gas-phase protolysis Cu(Me-amd) + N2H4 → Cu(NH2NH) + HMe-amd, HMe-amd: N,N'-dimethylacetamidine, Me-amd: N,N'-dimethylacetamidinate | transition-state theory with Eckart tunneling on r2SCAN-D4//ωB97X-D3(BJ) (remark: the same calculation in ωB97M-V missed its lab check on rates; in ωB97M-V at 300 °C it's limited by the products' separation, so only an upper bound; overstated, as the saddle lies below the reactants; the pair may be trapped as a complex) | log10(k∞/cm³ molecule⁻¹ s⁻¹) at 100 °C -15.2 | log10(k∞/cm³ molecule⁻¹ s⁻¹) at 200 °C -13.7 | log10(k∞/cm³ molecule⁻¹ s⁻¹) at 300 °C -12.7 | log10(k∞/cm³ molecule⁻¹ s⁻¹) at 400 °C -11.9